Simulation summary

DFT-r2SCAN run on Mo2Ni6P3 (Pmmn) finished: formation enthalpy = -0.48 eV atom⁻¹